- tetragonal TiNbMoAl in P4mm: AM05 DOS near EF (about ±0.2 eV) 0.487 states/eV per atom, mean carrier speed at the Fermi energy 3.004 10⁵ m/s
- trigonal V5Mo in P-3m1, +1.2% biaxial strain in the (0001) plane: HSE06 DOS near EF (about ±0.2 eV) 0.941 states/eV per atom, ⟨σ∥⟩ (tension positive) 3.135 GPa